Calculated properties

Within PET-OMat-S (machine-learned potential), V2Hf2CN2 in No. 44 is found to have a bulk modulus of 215 GPa.
Within HSE06, Ga2AgY3 in No. 123 is found to have a DOS within ~0.2 eV of E_F of 0.463 states/eV per atom.
Within optB88-vdW, InSbSeTe2 in No. 12 (uniaxial [010] strain of +3%) is found to have a volume per atom of 31.3 Å³ per atom.
SnVTi2 in No. 123 was studied in r2SCAN, where its crystal density equals 6.516 g/cm3, its mean distance to the closest neighbouring atom equals 2.765 Å, its cell parameter a equals 3.327 Å, its c lattice constant equals 6.112 Å and its mean bond length between the V site and its 14 nearest neighbours equals 2.942 Å.
AlNi2Mg in No. 123 was studied in r2SCAN, where its E_f equals -0.40 eV per atom.
Within PET-MAD-S 1.6 (machine-learned potential), Cu2AgSbSe4 in No. 121 is found to have an E_f of -0.20 eV per atom.
Al3Rh2Ti in No. 123 was studied in PBEsol, where its volume per atom equals 14.1 Å³ per atom.
InSnO2 in R-3m was studied in r2SCAN, where its cell parameter a equals 3.278 Å, its c lattice constant equals 20.35 Å, its crystal density equals 6.986 g/cm3 and its mean distance to the closest neighbouring atom equals 2.214 Å.